{"formula": "TiMoP", "sg": "Pmn21", "case": "+2.4% (001) biaxial strain, out-of-plane dimension fixed", "xc": "PBEsol", "remark": "doubtful", "strain-induced change in total energy [meV atom⁻¹]": 23.08}
{"formula": "GeBiSbTe4", "sg": "C2/m", "case": "+2% biaxial strain in the (001) plane", "xc": "PBE", "strain-induced change in total energy [meV atom⁻¹]": 5.149, "mean in-plane stress σ∥ (positive = tensile) [GPa]": 1.266}
{"formula": "BiSbSeTe2", "sg": "C2/m", "case": "-1.5% biaxial strain in the (100) plane", "xc": "PBE+D3(BJ)", "strain-induced change in total energy [meV atom⁻¹]": 3.461, "mean in-plane stress σ∥ (positive = tensile) [GPa]": -1.142}
{"formula": "BaAuInAs2", "sg": "P3m1", "case": "[0001] axis strained uniaxially by +1.5%", "xc": "rev-vdW-DF2", "strain-induced change in total energy [meV atom⁻¹]": 1.068, "uniaxial stress (tension positive) [GPa]": 0.863}